First-principles data

| Formula | Symmetry | Case | Functional | Remark | Result |
|---|---|---|---|---|---|
| Pt₂Cu₅Zn | #55 | - | r2SCAN+SOC | - | DOS within ~0.4 eV of E_F 0.250 states/eV per atom |
| ZrClBr2 | Cmcm | - | r2SCAN+rVV10 | doubtful: the cell's symmetry or starting geometry may have kept it from a lower structure | DOS within ~0.4 eV of E_F 0.565 states/eV per atom |
| Sc₈BiSb₅ | #82 | As-on-Sb substitution (As_Sb) (site 1 of 2), 1 in 10 | GGA-PBEsol | - | DOS within ~0.4 eV of E_F 0.937 states/eV per atom |
| TaW₅Mo₃ | #2 | - | HSE06 hybrid DFT | - | DOS within ~0.4 eV of E_F 0.340 states/eV per atom |
| NiAs-type SnCu | #194 | In-on-Sn substitution (In_Sn), 25% In | BEEF-vdW | - | DOS within ~0.4 eV of E_F 0.345 states/eV per atom |
| Sn₄S₃SeTe₄ | #156 | Al-on-Sn substitution (Al_Sn) (site 1 of 4), 1 in 12 | r2SCAN+D3(BJ)-ATM | - | DOS within ~0.4 eV of E_F 0.289 states/eV per atom |
| AuAl | Cmcm | Cd substituting for Al, 1 in 12 | HSE06 hybrid DFT | - | DOS within ~0.4 eV of E_F 0.228 states/eV per atom |
| ZrTi₂N | #65 | - | GGA-PBEsol | - | DOS within ~0.4 eV of E_F 0.598 states/eV per atom |
| Ta₅Ga₂C₃ | #166 | Cl-on-C substitution (Cl_C) (site 2 of 2), 16.7% Cl | vdW-DF2 | - | DOS within ~0.4 eV of E_F 0.379 states/eV per atom |
| Cr23C6 | Fm-3m | Re substituting for Cr (12-fold site), 1 in 23 | MS-B86bl | - | DOS within ~0.4 eV of E_F 0.787 states/eV per atom |
| Hf₃V₂Se₁₀ | #2 | - | TASK | - | DOS within ~0.4 eV of E_F 0.423 states/eV per atom; spin polarization around the Fermi energy 69.09 %; largest on-site spin moment 1.788 μB |
| Nb₅W₄Al | #123 | neutral Nb monovacancy (V_Nb) (next to 4 Al, 6 Nb and 4 W), 40-atom cell | optPBE-vdW | - | DOS within ~0.4 eV of E_F 0.706 states/eV per atom |
| YNb₂Pd₉ | #139 | neutral Pd monovacancy (V_Pd) (site 4 of 4), 24-atom cell | r2SCAN+D3(BJ)-ATM | - | DOS within ~0.4 eV of E_F 0.452 states/eV per atom |
| hexagonal ZrO | - | - | r2SCAN+rVV10 | - | DOS within ~0.4 eV of E_F 0.050 states/eV per atom |
| Ru₂Co₃Ni₅ | #156 | - | OFR2 | - | DOS within ~0.4 eV of E_F 1.227 states/eV per atom; spin polarization around the Fermi energy -39.26 %; largest on-site spin moment 1.801 μB |
| SrPdAs | #63 | - | vdW-DF | doubtful | DOS within ~0.4 eV of E_F 0.592 states/eV per atom |